reaction Ru(Me-amd)2(CO)2* → Ru(CH3NC(CH3)NCH2)(Me-amd)(CO)2* + H* on Ru(10-15) precovered with 5.9 NH per nm², 1.69 nm² cell, Me-amd: N,N'-dimethylacetamidinate
functional: harmonic transition-state theory on rev-vdW-DF2
remark: this method missed its lab check on clean surfaces' barriers; the layer rearranges into a higher form than its reference, and a lower one may exist; the search may have missed a lower arrangement of the layer; may be too fast, as any rise to the separated fragments isn't counted
200 °C forward rate constant, log10(k/s⁻¹): 6.9
300 °C forward rate constant, log10(k/s⁻¹): 8.1
400 °C forward rate constant, log10(k/s⁻¹): 8.9
log10 of the reactive uptake coefficient at 300 °C, excluding site blocking by the layer: 0.0

otherwise clean Ge(001)-2×1, reaction F* + H* → HF(g) (recombinative desorption) at neighbouring atoms of two dimers in one row (Ge-F and Sn-H), 2.56 nm² cell
functional: rev-vdW-DF2//r2SCAN+rVV10
remark: r2SCAN+rVV10 missed its lab check on barriers
E_a: 1.13 eV
reverse barrier height with respect to the products in their adsorbed state: 0.61 eV

amorphous phase of In-Ga-Zn-O with 3:2:1 cation stoichiometry, In atom (bonded to 5 O at 2.09 to 2.38 Å), quenched, defect-free, sample ID 4
functional: LAK on r2SCAN geometries
remark: such values missed their lab check, which had only other elements; a learned potential made the glass
QCC C_Q for In-115: 208 MHz

cubic magnesium aluminum oxide [Fd-3m], spinel structure, shear on (111) along [-1-12], other stresses relaxed
functional: r²SCAN
remark: not checked against measurements; in r2SCAN an instability sets in before the peak
engineering shear strain γ at the ideal shear strength: 28 %

bare Rh(111) slab, Cl atom (bonded to W) of intact adsorbed WOCl4, adsorption density 1.01 nm⁻²
functional: r2SCAN ΔSCF on r2SCAN+rVV10 geometries
remark: not checked against measurements; partly dissociated, with a bond stretched by over 18%; at best metastable, as a reacted form is lower; a charge-transfer final state, so the main line may lie higher
ΔBE(Cl 2p3/2) vs. Cl bonded to W in WOCl4(g) (adsorbate-free surface work function Φ added): -2.88 eV
Cl 2p3/2 BE shift due to final-state effects, referenced to Cl bound to W in WOCl4 vapor (WF of the adsorbate-free surface added to the BE): -2.01 eV

bare m-HfO2(001) surface, surface O atom (bonded to 2 Hf, and to N of the adsorbate; 0.3 Å below the adsorbate-free surface's top heavy atom) beside intact adsorbed N2O, adsorption density 0.95 nm⁻²
functional: r2SCAN on r2SCAN+rVV10 geometries
remark: the surface is metastable, as it has a lower form
ground-state Bader charge of O: -0.82 e
net Bader charge of the core-ionized oxygen atom, core-hole charge included: -0.50 e

bare GaN(10-10), band of the rock of CH3 bonded to N (the highest in wavenumber of 3 such; one mode per cell) at the reacting site after the step SiMe3(NMe2) → SiMe3* + NMe2*, 1.0 nm² cell
functional: r2SCAN+rVV10
remark: not checked against measurements; the product may have lower forms
IR intensity per cell with the field normal to the surface: 5.5 km/mol

amorphous indium gallium oxide with an atomic In:Ga ratio of 1:2, In atom (neighbours O at 2.12, 2.13, 2.15, 2.15, 2.31 and 2.33 Å; nearest metal Ga at 3.11 Å; 4.89 Å from the defect) at an O vacancy (charge +1; the missing O was bonded to 1 In and 2 Ga; nearest metals Ga at 1.6 Å, In at 1.8 Å, Ga at 2.6 Å, Ga at 3.3 Å and In at 3.4 Å)
functional: LAK on r2SCAN geometries
remark: not checked against measurements; a learned potential made the glass; the isotropic part lacks core polarization; this form is never the stable one in HSE06
isotropic hyperfine constant A_iso of ¹¹⁵In: 34.4 MHz
smallest-magnitude principal value of the ¹¹⁵In hyperfine tensor: 32.3 MHz
¹¹⁵In hyperfine coupling tensor principal component (intermediate in magnitude): 32.7 MHz
strongest principal hyperfine coupling to the indium-115 nucleus: 38.0 MHz

amorphous phase of In-Ga-Zn-O with 1:4:1 cation stoichiometry, In atom (bonded to 4 O at 2.00 to 2.09 Å), quenched, defect-free, sample ID 6
functional: r2SCAN with semicore states
remark: such values missed their lab check, which had only other elements; a learned potential made the glass
QCC C_Q for In-115: 206 MHz

CH3O(ads) → CH3(ads) + O(ads) on CoSi2(110) with mixed Co/Si termination
functional: harmonic transition-state theory on r2SCAN+rVV10//rev-vdW-DF2
remark: the same calculation in rev-vdW-DF2 missed its lab check on barriers
200 °C forward rate constant, log10(k/s⁻¹): 2.1
300 °C forward rate constant, log10(k/s⁻¹): 4.2
400 °C forward rate constant, log10(k/s⁻¹): 5.8
log10(k_rev/s⁻¹) at 300 °C, per site at unit coverages: -5.2

the aqueous oxidation of the Cd-Te bond of Cd(OH)(H2O)2-TeH (a cluster model of CdTe) by Br2, 3 further explicit waters, etchant at 1 mol/L, multistep oxidation
functional: ωB97M-V/C-PCM//B3LYP-D4
remark: this method missed its lab check; in ωB97M-V/SMD it lies below a neighboring minimum, so is no barrier from that side; the vibrations don't confirm a saddle; a structure keeps a stray imaginary mode; includes the metal's uptake of water; the metal may hold too few waters
Gibbs energy of the fourth transition state relative to the separated reactants (Cd-Br forms and Cd-Te breaks, 25 °C): -163.6 kJ/mol

amorphous In-Ga-Zn oxide (In:Ga:Zn = 2:1:2), Zn atom (bonded to 4 O; 3.55 Å from the defect) at an O vacancy (charge 0; the missing O was bonded to 3 In and 1 Zn; nearest metals In at 1.7 Å, Zn at 1.8 Å, In at 2.1 Å, In at 2.6 Å and Zn at 3.5 Å)
functional: HSE06 on r2SCAN geometries
remark: such values missed their lab check; a learned potential made the glass
nuclear quadrupole coupling constant C_Q of ⁶⁷Zn: 16.4 MHz

gas-phase proton-transfer reaction WBr5 + HCOOH → W(HCOO)Br4 + HBr
functional: PW6B95-D3(BJ)//ωB97X-D3(BJ) (ωB97X-V for some structures)
remark: the same calculation in ωB97M-V missed its lab check on transition metals' reaction enthalpies; strong spin-orbit coupling is left out
enthalpy of reaction at 298 K: -8.3 kJ mol⁻¹

amorphous phase of In-Ga-Zn-O with 10:1:1 cation stoichiometry, O atom (bonded to 4 In at 2.12 to 2.31 Å), quenched, defect-free, sample ID 5
functional: LAK on r2SCAN geometries
remark: such values missed their lab check; a learned potential made the glass
NQCC C_Q for ¹⁷O: 2.22 MHz

one adsorbed platinum atom at a step with a triangular microfacet (B type) on the (0001) surface of osmium
functional: PBEsol
ΔE(terrace → step foot): -0.831 eV

interstitial N atom in the vicinity of the a-HfO2/a-InGaZn4O7 interface, 0.6 Å into the amorphous HfO2 from interface 2, bonded to 3 O at charge +5, bonded to 1 Hf + 1 In + 1 O + 1 Zn at charge -1
functional: HSE06
remark: one site in one model; one charge is only metastable; includes a wider rearrangement of the stack; its depth differs with its charge; this method missed its lab check; includes rebonding
configuration-coordinate difference ΔQ between the +2 and +1 charge states: 22.1 amu^½ Å

diamond-cubic germanium [Fd-3m], point defect B_i, q = -1, defect density 1×10²⁰ cm⁻³, without phonon-carrier scattering
functional: r2SCAN + T-matrix and Boltzmann transport
remark: this method missed its lab check on dopants that give free carriers; rough, as its electronic state depends on the k-points
mean defect-induced phonon scattering rate at 0.5 THz: 0.17 ns⁻¹
mean defect-induced phonon scattering rate at 1 THz: 4.4 ns⁻¹
mean defect-induced phonon scattering rate at 1.5 THz: 77 ns⁻¹
mean defect-induced phonon scattering rate at 2 THz: 110 ns⁻¹
mean defect-induced phonon scattering rate at 3 THz: 83 ns⁻¹
mean defect-induced phonon scattering rate at 4 THz: 75 ns⁻¹

initially bare GaAs(110), after adsorbing 4.4 HBr per nm², reaction HBr(g) → HBr(surface, split or whole), 1.35 nm² cell
functional: HSE06//r2SCAN+rVV10
remark: r2SCAN+rVV10 missed its lab check on metals
cumulative average reaction energy up to this coverage, starting from zero: -1.35 eV
average reaction energy from 2.2 per nm² to this coverage: -1.41 eV

bare RuAl(110), ordered monolayer of the phosphonic acid C12H11O3P (R-PO(OH)2 → RPO3H* + ½ H2, R = biphenyl-4-yl), 3.19 molecules per nm², 2 per cell
functional: rev-vdW-DF2
remark: this kind of calculation missed its lab check; r2SCAN+rVV10's magnetism here may be an artefact
z_max(molecules) − z_max(uncoated surface), excluding H atoms: 9.4 Å

monolayer TaOClI of NbOI2 type, Cl-top and I-bottom, optimized from a polar starting geometry
functional: LDA
remark: not checked against measurements; it has no polar well
VB edge position relative to E_vac on the upper side: -5.925 eV
conduction band minimum relative to the top vacuum level: -5.142 eV

Si–Si bond rupture in aqueous medium with HF as the etching species (silicon represented by the cluster SiH(SiH3)2–SiH3), with 2 extra water molecules treated explicitly, 1 mol L⁻¹ etchant, direct pathway involving no adduct
functional: LC-ωPBE-D3(BJ)/SMD//B3LYP-D4
remark: this method missed its lab check; the change with temperature is unreliable
log10 k (Eyring, per bond, k in s⁻¹, 80 °C, 1 M etchant): -10.5

Ti substituted for Mo at the coincidence heterointerface between (110)-oriented tetragonal MoSi2 and (0001)-oriented β-Si3N4, solute occupying the most open Mo site, one per 0.53 nm², surface cells matched 3:1, rotated by 29.9°, Si3N4 strained 3.1% and 2.8%
functional: r²SCAN
remark: not checked against measurements; an idealized interface, with no sites tried inside the Si3N4
energy of the segregated solute minus that of the solute on a substitutional site in bulk MoSi2: -0.13 eV

reaction NH3* + Br* → NH2* + HBr* on Mo(321) precovered with 6.3 Br per nm², simulation cell of 1.11 nm² in the surface plane
functional: harmonic transition-state theory on rev-vdW-DF2
remark: this method missed its lab check on clean surfaces' barriers
log10(k_rev/s⁻¹) at 300 °C, per site at unit coverages: 7.9

the gas-phase protolysis SiH2I2 + (CH3)3CNH2 → SiH2INHC(CH3)3 + HI
functional: ωB97X-D3(BJ)
molar reaction entropy Δ_rS at T = 298 K and p = 1 bar: -25.7 J/(mol K)
ΔZPE of reaction: -11.6 kJ mol⁻¹

rearranged amorphous SiO2 with OH, recoil ejection of Si(OH) from the surface, Si(OH) with 3 Si-O bonds to the surface given a translational kick straight out along the normal, its Si starting 1.69 Å under the highest atom, in a 1.45 nm² cell at 0 K
functional: RPBE on r2SCAN geometries
remark: not checked against measurements; a learned potential made the glass
unrelaxed removal energy of neutral Si(OH) (all atoms fixed): 14.26 eV

H2O2 adsorbed on bare rutile-phase SnO2(110), coverage 0.78 per nm², reacted: split into O2H (on Sn) and H (on O), 1 O-H bond opened
functional: r2SCAN+rVV10
remark: depends on the slab's thickness; other products may be lower
reactive adsorption energy E_ads vs. gas-phase adsorbate (more negative = stronger binding): -2.24 eV

β-Si3N4(0001) with 6.0 NH2 and 6.0 NH per nm², reaction Al-N-H* + AlMe3 → Al-N-AlMe2* + CH4 (next cycle's ligand exchange; following N-H* + AlMe3 → N-AlMe2* + CH4 and then N-AlMe2* + NH3 → N-AlMe(NH2)* + CH4 and then N-AlMe(NH2)* + NH3 → N-Al(NH2)2* + CH4; the grafted Al is bonded to one N and two NH2 of the surface), 1.50 nm² cell
functional: r2SCAN+rVV10
ZPE contribution to the adsorption energy of the intact reactant: 0.06 eV

subsurface interstitial N under the Al/Ni-terminated NiAl(110) surface, the most weakly bound atom of an adsorbed layer of 10.0 N atoms/nm² (7 per cell), with the others left on the surface, most stable site 2.15 to 4.3 Å deep
functional: rev-vdW-DF2
remark: the layer reconstructs the surface, and other reconstructions may be lower
height of the nitrogen atom over the uppermost atoms of the pristine surface: -2.15 Å
minimum N–Ni interatomic distance: 1.86 Å
minimum N–Al interatomic distance: 1.90 Å
d(N–N) to the nearest other atom of the adlayer: 3.50 Å
AIM atomic charge q_N: -1.96 e

In-doped polar orthorhombic HfO2 (Pca2₁) with In on 6.25% of cation sites and charge-compensating vacancies on 1.56% of O sites, Hf30In2O63 SQS (one configuration), (111) film strained biaxially by -2%, collective polarization reversal, anions crossing the cation planes, Pbcm-mediated
functional: HSE06 on r2SCAN+rVV10 geometries
remark: not checked against measurements
ferroelectric switching barrier: 181.5 meV per formula unit

NH adsorbed on the θ-phase CuAl2 (101) surface, Al/Cu-terminated, simulation cell of 1.41 nm² in the surface plane
functional: rev-vdW-DF2
remark: not checked against measurements; lies above a mixture of thinner and denser layers in rev-vdW-DF2
average formation energy per adsorbate at a coverage of 2.1 nm⁻², relative to gas-phase NH3 and H2: -0.84 eV

the reaction Si3H8* → SiH3SiHSiH3* + H* on Ni/Si-terminated NiSi(111) precovered with 8.6 CO per nm², 1.16 nm² cell
functional: r2SCAN+rVV10//rev-vdW-DF2
remark: the same calculation in rev-vdW-DF2 missed its lab check on clean surfaces' barriers; the surface itself rearranges; the barrier may be too high, as the path starts above the reactants' lowest state; the layer rearranges into a higher form than its reference, and a lower one may exist
E_a from the adsorbed reactant: 1.77 eV

h-BN [P63/mmc], N on B's site next to Si on B's site, at the measured lattice, charge +1, atom: Si with 4 N at 1.66 to 1.94 Å, part of the defect
functional: HSE06 ΔSCF on r2SCAN geometries
remark: such values missed their lab check; the frozen core may make Si's shifts 10 to 20% too large
Si 2p BE shift referenced to the silicon-on-boron defect with charge +1: 0.11 eV